We ran PET-OMAD-S (machine-learned potential) on AuCdSn2 in P-3m1 and found that its average volume per atom is 24.5 A^3/atom.
We ran r²SCAN on YFeNb2O8 in P2/c and found that its net magnetic moment μ is 0.00 μB per atom.
When Ta2NbN3 in P-62c is calculated with GGA-PBE, the average DOS within approximately ±0.4 eV of the Fermi level is 0.112 states/eV per atom.
When B2 PtTi in Pm-3m is calculated with EAM (force field), the bulk modulus B0 is 170 GPa.
When Ca2ScNbO6 in Pmm2 is calculated with GGA-PBEsol (remark: doubtful), the me* is 0.96 m₀.
We ran r²SCAN on ordered Sn0.25Si0.75 in P-4m2 and found that its average volume per atom is 23.4 A^3/atom.
When WMoS2Se2 in P-6m2 (-1% (0001) biaxial strain) is calculated with r2SCAN+D3(BJ)-ATM, the average volume per atom is 19.1 A^3/atom.
When Sr3VMnO8 in R3m is calculated with PET-OMat-S (machine-learned potential) (remark: without LO-TO splitting), the highest phonon wavenumber at q = 0 (without LO–TO splitting) is 864 cm^-1.
When AgCu4NiSn2 in Amm2 (+0.5% (100) biaxial strain) is calculated with GGA-PBEsol, the longest Ni bond length in the first coordination shell is 2.888 Å and the out-of-plane strain normal to (100) is -0.518 %.
When barium monoferrite (BaFe2S4) (+2% strain along the [100] axis, no transverse cell relaxation) is calculated with DFT-LDA, the net magnetic moment μ is 0.00 μB per atom.
When La2IrSn4 in Amm2 (+1% (010) biaxial strain) is calculated with GGA-PBEsol, the average volume per atom is 26.3 A^3/atom.
When SnSi2O6 in C222 (at 12 GPa) is calculated with DFT-LDA, the directionally averaged hole effective mass (harmonic mean) is 1.181 m₀.
When Hg3Zn3SeTe5 in P3m1 is calculated with Stillinger-Weber (force field), the isotropic shear modulus μ (Hill approximation) is 17.38 GPa, the E_VRH is 46.60 GPa, the c11 is 72.68 GPa, the c12 is 37.92 GPa, the c13 is 35.01 GPa and the c33 is 77.54 GPa.
When NbMo in Pm-3m is calculated with PW91, the average volume per atom is 17.0 A^3/atom.
When SnSi4C5 in R3m is calculated with HSE06+D3(BJ)-ATM, the theoretical bandgap is 1.17 eV.
We ran MACE-MPA-0 (machine-learned potential) on MgAg2SiTe4 in I-4 and found that its average volume per atom is 32.3 A^3/atom.